BaPtIrSi2 (I-4m2); SCAN (remark: doubtful: it includes the strain energy of another functional's geometry); energy of formation -0.89 eV per atom
V7Pd (I4/mmm); GGA-PBEsol; volume 13.1 Å³ per atom
In4Sb3Se (Pmm2); r2SCAN meta-GGA; energy of formation -0.15 eV per atom
AlSbO4 (Cmcm); HSE06 hybrid DFT; density 5.069 g/cm³; mean distance to the nearest neighbour 1.861 Å; lattice constant a 5.410 Å; lattice constant b 8.645 Å; lattice constant c 5.961 Å; mean distance from the Sb site to its 4 nearest neighbours 1.884 Å